HSE06+BSE gives MgZn2F6 (space group P-31m) (at 4 GPa) a binding energy of the lowest direct exciton of 1.563 eV, an energy of the lowest bright exciton of 6.333 eV and a refractive index at 589 nm with excitons of 1.530.